Calculated properties

When GaAl₂BSb₄ (R3m) is calculated with HSE06, the energy of formation is 0.01 eV/atom.
When CoCu₇ (Fmmm) is calculated with BEEF-vdW, the energy of formation is 0.08 eV/atom.
We ran r2SCAN on Sr₂Ir₂AlSi (P4mm) and found that its energy of formation is -0.73 eV/atom.
When Ba4O3 (P-43m) is calculated with AM05, the energy of formation is -2.23 eV/atom.
When Tl₂SnPbBr₆ (R3) is calculated with SevenNet-l3i5 (machine-learned potential), the energy of formation is -0.96 eV/atom.
We ran PBEsol on AlB₇P₈ (P3m1) and found that its energy of formation is -0.30 eV/atom.
When hexagonal barium difluoride is calculated with PET-MAD-S 1.6 (machine-learned potential), the energy of formation is -4.14 eV/atom. As measured, BaF2 (Fm-3m) has a formation enthalpy of -287 kcal/mol, or -4.15 eV/atom (298 K).
When PbCd₂STe₂ (P3m1) is calculated with HSE06, the energy of formation is -0.50 eV/atom.
We ran r2SCAN on Mg₃Y₂Sc (P4/mmm) and found that its energy of formation is -0.10 eV/atom.
We ran LDA on BaNa₂Y (P4/mmm) (remark: doubtful: it includes the strain energy of another functional's geometry) and found that its energy of formation is 0.31 eV/atom.
When TaIrSi2 (Pmc21) is calculated with PET-OMat-S (machine-learned potential), the energy of formation is -0.29 eV/atom.
When Na₃VH₆ (R-3) is calculated with PET-OMat-S (machine-learned potential), the energy of formation is -0.09 eV/atom.
When SrCaBi₂O₆ (R3) is calculated with N12, the energy of formation is -1.85 eV/atom.
We ran r2SCAN+rVV10 on VIrGa (I4mm) and found that its energy of formation is -0.46 eV/atom.
When TaMoPd₂ (Cmmm) is calculated with PBEsol, the energy of formation is -0.19 eV/atom.
We ran WC on Cs₂ZrBr₅Cl (Cm) (remark: doubtful: it includes the strain energy of another functional's geometry) and found that its energy of formation is -1.85 eV/atom.